Within PBEsol ΔSCF on r2SCAN+rVV10 geometries, a C atom (bonded to O and 2 C; one of 2 alike) of intact adsorbed 2,2,6,6-tetramethyl-3,5-heptanedione (enol) on (2×2)-O/Ru(0001) (0.25 ML, hcp hollow) (adsorption density 0.57 nm⁻²) (remark: its lab check passed, but had no case like this) is found to have a core-level C 1s binding energy (from the Fermi level, calibrated to one measured line) of 285.64 eV.

the aqueous oxidation of the Zn-S bond of Zn(OH)(H2O)2-SH (a cluster model of ZnS) by H2O2 (3 further explicit waters, etchant at 1 mol/L, an alternative to the lowest path found, multistep oxidation) was studied in PBE0-D3(BJ)/SMD//B3LYP-D4 (remark: this method missed its lab check; the metal has fewer neighbors than in many solids, so may react far more easily than its film; the metal may hold too few waters; ωB97M-V's barriers on metals are below measured ones), where its Gibbs energy barrier at 25 °C (largest rise from the reactants or any minimum reached first) equals 106.7 kJ/mol.

Within rev-vdW-DF2, the reaction HfCpCl3(g) + 3 SiH2Cl2(g) → HfSi(s) + CpH(g) + 2 SiHCl3(g) + 3 HCl(g) (remark: this method missed its lab check, putting depositions too far uphill) is found to have an electronic reaction energy of 3.68 eV, a reaction free energy with each gas at 1 bar (200 °C) of 2.58 eV, a reaction free energy with each gas at 1 bar (300 °C) of 2.36 eV and a reaction free energy with each gas at 1 bar (400 °C) of 2.14 eV.

Within rev-vdW-DF2, Fe on Zr's site in free-standing monolayer 1T-ZrSe2 is found to have a most stable charge with Fermi level in mid gap of -1 e.

Within r2SCAN, the complex formed by a gallium vacancy and a hafnium substitutional on gallium in beta-gallium oxide (Ga sites: CN = 4 to O, d_avg = 1.84 Å, and CN = 4 to O, d_avg = 1.84 Å, M = 1 μB (q = -1), 0 μB (q = -2), metastable at q = -2) (remark: it has rearranged away from the named sites; one charge is never the lowest (negative U); the carrier moves to other atoms on the way, and a lower barrier may exist; the host also self-traps holes; such barriers missed their lab check, and real ones can be far lower) is found to have a classical capture barrier from the configuration-coordinate curves (hole capture at charge -2) of 0.27 eV and a Marcus capture barrier (hole capture at charge -2) of 0.04 eV.

The complex formed by interstitial carbon and substitutional platinum in diamond cubic silicon (spin magnetic moments of 1 and 0 μB in charge states +1 and 0, respectively, metastable in charge state 0) was studied in DD-r2SCAN + one-dimensional multiphonon theory with HSE06 coupling (remark: the same atoms are lower as another defect; a lower electronic state was found; other routes probably dominate; such values missed their lab check badly, and real capture can be far faster), where its direct multiphonon capture cross-section at 300 K (hole capture at charge 0) equals 9.6e-20 cm².

CH2NCHCH adsorbed on Al-terminated Ni2Al3(10-11) was studied in rev-vdW-DF2 (remark: this method missed its lab check), where its formation energy (against CH4(g), NH3(g) and H2(g)) equals 2.46 eV.

Within HSE06, interstitial Mn in zinc-blende GaAs (space group F-43m) (charge +2, 5 unpaired electrons) is found to have an on-site force constant of Mn (in any direction) of 6.8 eV/Å².

the first intermediate in the aqueous cleavage of the Si-N bond of Si(NH2)2(OH)-NH2 (a cluster model of silicon nitride) by HF with H3PO4 (3 further explicit waters, etchant at 1 mol/L, its parts already together, associative path; at this point: adduct) was studied in B3LYP-D4/C-PCM, where its Si-N distance (bond to the leaving group) equals 1.713 Å, its Si-F distance (new bond) equals 1.758 Å and its angle between the new bond and the bond to the leaving group equals 91 degrees.

A Zn atom (bonded to 4 O; 3.80 Å from the defect) at an O vacancy holding one H (charge +1; as H on metal; the missing O was bonded to 2 Ga and 1 Zn; nearest metals Ga at 1.9 Å, Ga at 2.0 Å, Zn at 2.6 Å, Zn at 3.0 Å and Zn at 3.4 Å) in a-GaZnO (Ga:Zn = 1:5) was studied in HSE06 on r2SCAN geometries (remark: such values missed their lab check; a learned potential made the glass), where its quadrupole coupling C_Q of ⁶⁷Zn equals -8.2 MHz.

Within r2SCAN, a Ge monovacancy in the vicinity of the Si0.75Ge0.25(110)/SiO2 interface with Si0.75Ge0.25 epitaxially strained to Si (Si0.75Ge0.25 side of interface 2, depth 2.6 Å, 4 Si first neighbours) (remark: one site in one model; includes a wider rearrangement of the stack; the defect moves or rebonds away from this site; not converged with the cell's size; the same calculation in HSE06 missed its lab check) is found to have an effective correlation energy U (charge 0) of 0.74 eV and an effective correlation energy U (charge -1) of 0.45 eV.

The complex formed by a tantalum substitutional on hafnium and a carbon substitutional on oxygen in monoclinic hafnium oxide (space group P21/c) (charge +2, spin 1/2, on the O site with 3 Hf at a mean 2.08 Å, about C1 symmetry, nucleus: O with 3 Hf at 2.05 to 2.10 Å, 2.8 Å from the atom with the most spin) was studied in HSE06, where its net p spin on the atom (in its PAW sphere) equals 0.015 electrons.